Calculated properties

With r2SCAN meta-GGA, we obtain for Ba2Mg6Ga3 [P-62m] an E_f of -0.22 eV per atom.
Calculations on MgIn2SnBr6 [R3] with r2SCAN+rVV10 yield a density-of-states mass of conduction electrons of 1.4 m0, a conduction-band effective DOS at 300 K of 4.1e+19 cm^-3, an energy offset of the second conduction band from the first of 0.52 eV, an effective hole mass of 1.9 m0, a hole DOS effective mass of 6.2 m0 and a NV (300 K) of 3.9e+20 cm^-3.
Calculations on CaNiCuP2 [I-4m2] with r2SCAN meta-GGA yield a Ca 3d PDOS at EF (states/eV/Ca atom) of 0.13, a Ni 3d PDOS at EF (states/eV/Ni atom) of 0.44, a Cu 3d PDOS at EF (states/eV/Cu atom) of 0.093 and a P 3p PDOS at EF (states/eV/P atom) of 0.23.
Calculations on MgHfIrPt [I-4m2] with r2SCAN meta-GGA yield a maximum ρλ over the transport axes of 80.5 ×10⁻¹⁶ Ω m².
Calculations on Ba2GdPaO6 [C2/m] with r2SCAN meta-GGA yield an avg. spin mag. moment per Gd (own + induced) of 7 μ_B.
With GW (G0W0 from r2SCAN), we obtain for YAgTe2 [P-421m] a calculated energy band gap of 1.66 eV.
With r2SCAN meta-GGA, we obtain for GaIrO4 [I41md] a d ln μ/d ln V of the magnetic moment μ of 3.99 and a bulk modulus of 238 GPa.
With r2SCAN meta-GGA, we obtain for KNa(O2)2 [P2/c] an average Bader charge of K of 0.87 e, an average Bader charge of Na of 0.91 e and an average Bader charge of O of -0.44 e.
With r2SCAN meta-GGA, we obtain for GeO2 [Pbcn] an average Bader charge of Ge of 2.59 e and an average Bader charge of O of -1.30 e.
With r2SCAN meta-GGA, we obtain for YPd [Cmcm] a CIE L* of 77, an a* coordinate in CIELAB color space of -1, a b* value of 8 and a CIELAB chroma C* of 8.
Calculations on ganomalite (Ca5Pb9MnSi9O33) with r2SCAN+U yield a net magnetization of 0.09 μB per atom.
With GW (G0W0 from r2SCAN), we obtain for K2NiF4-type Ca2GeO4 a calculated minimum direct band gap of 6.39 eV, a VBM quasiparticle weight Z of 0.78, a quasiparticle weight at the conduction band minimum of 0.84, a bandgap calculated with spin–orbit coupling (SOC) of 5.86 eV and a calculated minimum direct band gap with spin-orbit coupling of 6.38 eV.
Calculations on CaLuAgS3 [C2/m] with r2SCAN meta-GGA yield an average Bader charge of Ag of 0.35 e, an average Bader charge of Ca of 1.56 e, an average Bader charge of Lu of 1.99 e and an average Bader charge of S of -1.30 e.
Calculations on CsIn2NpCl6 [R3] with r2SCAN+U yield a saturation magnetization of 0.13 T.
Calculations on KAg2AsCl6 [R3] with r2SCAN+rVV10 yield a density-of-states mass of conduction electrons of 1.9 m0, a conduction-band effective DOS at 300 K of 6.3e+19 cm^-3, an energy offset of the second conduction band from the first of 0.21 eV, an effective hole mass of 2.8 m0, a hole DOS effective mass of 11 m0 and a NV (300 K) of 9.2e+20 cm^-3.
Calculations on MoTeS [R3m] with r2SCAN+rVV10 yield an in-plane (ab) electron effective mass of 0.71 m0 and a c-axis electron effective mass of 0.64 m0.